Calculated properties

transition-state theory with Eckart tunneling on r2SCAN-D4//ωB97X-D3(BJ) gives the gas-phase abstraction Nb(CH3O)5 + O → Nb(CH3O)4(HCHO) + OH (remark: not checked against measurements; overstated, as the saddle lies below the reactants) a log10(k∞/cm³ molecule⁻¹ s⁻¹) at 100 °C of -9.2, a log10(k∞/cm³ molecule⁻¹ s⁻¹) at 200 °C of -9.2, a log10(k∞/cm³ molecule⁻¹ s⁻¹) at 300 °C of -9.2 and a log10(k∞/cm³ molecule⁻¹ s⁻¹) at 400 °C of -9.1.
transition-state theory with Eckart tunneling on PBE0-D3(BJ)//ωB97X-D3(BJ) predicts that the gas-phase ligand exchange Ni(acac)2 + SiH(CH3)3 → NiH(acac) + Si(CH3)3(OC(CH3)(CHC(CH3)(O))) (acac: acetylacetonate) (remark: not checked against measurements; a ground state's spin is unsure) has a log10(k∞/cm³ molecule⁻¹ s⁻¹) at 100 °C of -27.2, a log10(k∞/cm³ molecule⁻¹ s⁻¹) at 200 °C of -24.8, a log10(k∞/cm³ molecule⁻¹ s⁻¹) at 300 °C of -23.3 and a log10(k∞/cm³ molecule⁻¹ s⁻¹) at 400 °C of -22.2.
transition-state theory with Eckart tunneling on PBE0-D3(BJ)//ωB97X-D3(BJ) predicts that the gas-phase protolysis Pt(CH3)3Cp + HI → Pt(CH3)3I + CpH (remark: the same calculation in ωB97M-V missed its lab check on rates) has a log10(k∞/cm³ molecule⁻¹ s⁻¹) at 100 °C of -22.2, a log10(k∞/cm³ molecule⁻¹ s⁻¹) at 200 °C of -20.5, a log10(k∞/cm³ molecule⁻¹ s⁻¹) at 300 °C of -19.4 and a log10(k∞/cm³ molecule⁻¹ s⁻¹) at 400 °C of -18.5.
transition-state theory with Eckart tunneling on r2SCAN-D4//ωB97X-D3(BJ) gives the gas-phase protolysis Sn(CH3O)3(CH3) + CH3OH → Sn(CH3O)4 + CH4 (remark: the same calculation in ωB97M-V missed its lab check on rates) a log10(k∞/cm³ molecule⁻¹ s⁻¹) at 100 °C of -27.9, a log10(k∞/cm³ molecule⁻¹ s⁻¹) at 200 °C of -25.2, a log10(k∞/cm³ molecule⁻¹ s⁻¹) at 300 °C of -23.3 and a log10(k∞/cm³ molecule⁻¹ s⁻¹) at 400 °C of -22.0.
transition-state theory with Eckart tunneling on PBE0-D3(BJ)//ωB97X-D3(BJ) predicts that the gas-phase ligand exchange TaH3Cp2 + AlH3 → TaH4Cp + AlH2Cp (remark: not checked against measurements; in ωB97M-V at 300 °C it's limited by the products' separation, so only an upper bound; part of the path wasn't followed, so the barrier may be higher) has a log10(k∞/cm³ molecule⁻¹ s⁻¹) at 100 °C of -32.2, a log10(k∞/cm³ molecule⁻¹ s⁻¹) at 200 °C of -26.6, a log10(k∞/cm³ molecule⁻¹ s⁻¹) at 300 °C of -22.9 and a log10(k∞/cm³ molecule⁻¹ s⁻¹) at 400 °C of -20.4.
transition-state theory with Eckart tunneling on ωB97M-V//ωB97X-D3(BJ) predicts that the homogeneous gas reaction in which PtCl2(CO)2 oxidatively adds Cl2 to afford PtCl4(CO)2 (remark: this method missed its lab check on rates; spin-contaminated; may be far slower at low pressure) has a log10(k∞/cm³ molecule⁻¹ s⁻¹) at 100 °C of -43.1, a log10(k∞/cm³ molecule⁻¹ s⁻¹) at 200 °C of -36.8, a log10(k∞/cm³ molecule⁻¹ s⁻¹) at 300 °C of -32.7 and a log10(k∞/cm³ molecule⁻¹ s⁻¹) at 400 °C of -29.8.
transition-state theory with Eckart tunneling on PW6B95-D3(BJ)//ωB97X-D3(BJ) gives Al(CH3CH(CH3)O)(CH3)2 + CH3OH → Al(CH3O)(CH3)2 + CH3CH(CH3)OH (gas phase) (remark: the same calculation in ωB97M-V missed its lab check on rates; overstated, as the saddle lies below the reactants) a log10(k∞/cm³ molecule⁻¹ s⁻¹) at 100 °C of -9.6, a log10(k∞/cm³ molecule⁻¹ s⁻¹) at 200 °C of -9.7, a log10(k∞/cm³ molecule⁻¹ s⁻¹) at 300 °C of -10.2 and a log10(k∞/cm³ molecule⁻¹ s⁻¹) at 400 °C of -10.9.
transition-state theory with Eckart tunneling on PBE0-D3(BJ)//ωB97X-D3(BJ) gives the gas-phase protolysis Mo((CH3)3CN)2Cl2 + N2H4 → Mo((CH3)3CN)2(NH2NH)Cl + HCl (remark: the same calculation in ωB97M-V missed its lab check on rates) a log10(k∞/cm³ molecule⁻¹ s⁻¹) at 100 °C of -18.1, a log10(k∞/cm³ molecule⁻¹ s⁻¹) at 200 °C of -17.3, a log10(k∞/cm³ molecule⁻¹ s⁻¹) at 300 °C of -16.8 and a log10(k∞/cm³ molecule⁻¹ s⁻¹) at 400 °C of -16.4.
transition-state theory with Eckart tunneling on ωB97M-V//ωB97X-D3(BJ) predicts that the homogeneous gas reaction in which Pt(CH3)2(CO)2 oxidatively adds CH3CH2I to afford Pt(C2H5)(CH3)2I(CO)2 (remark: this method missed its lab check on rates; may be far slower at low pressure; backside and radical paths weren't searched) has a log10(k∞/cm³ molecule⁻¹ s⁻¹) at 100 °C of -43.7, a log10(k∞/cm³ molecule⁻¹ s⁻¹) at 200 °C of -37.7, a log10(k∞/cm³ molecule⁻¹ s⁻¹) at 300 °C of -33.7 and a log10(k∞/cm³ molecule⁻¹ s⁻¹) at 400 °C of -30.9.
transition-state theory with Eckart tunneling on PW6B95-D3(BJ)//ωB97X-D3(BJ) predicts that the gas-phase ligand exchange MoI4 + SiH(CH3)3 → MoHI3 + SiI(CH3)3 (remark: not checked against measurements) has a log10(k∞/cm³ molecule⁻¹ s⁻¹) at 100 °C of -23.8, a log10(k∞/cm³ molecule⁻¹ s⁻¹) at 200 °C of -21.9, a log10(k∞/cm³ molecule⁻¹ s⁻¹) at 300 °C of -20.6 and a log10(k∞/cm³ molecule⁻¹ s⁻¹) at 400 °C of -19.7.
transition-state theory with Eckart tunneling on ωB97M-V//ωB97X-D3(BJ) predicts that the homogeneous gas-phase protolytic reaction between WOCl3I and HI producing WOCl2I2 and HCl (remark: this method missed its lab check on rates) has a log10(k∞/cm³ molecule⁻¹ s⁻¹) at 100 °C of -22.2, a log10(k∞/cm³ molecule⁻¹ s⁻¹) at 200 °C of -20.4, a log10(k∞/cm³ molecule⁻¹ s⁻¹) at 300 °C of -19.3 and a log10(k∞/cm³ molecule⁻¹ s⁻¹) at 400 °C of -18.4.
transition-state theory with Eckart tunneling on r2SCAN-D4//ωB97X-D3(BJ) gives gas-phase abstraction from MoOCl3 by SiCl3 to form MoOCl2 and SiCl4 (remark: not checked against measurements; overstated, as the saddle lies below the reactants) a log10(k∞/cm³ molecule⁻¹ s⁻¹) at 100 °C of -11.0, a log10(k∞/cm³ molecule⁻¹ s⁻¹) at 200 °C of -12.0, a log10(k∞/cm³ molecule⁻¹ s⁻¹) at 300 °C of -12.7 and a log10(k∞/cm³ molecule⁻¹ s⁻¹) at 400 °C of -13.2.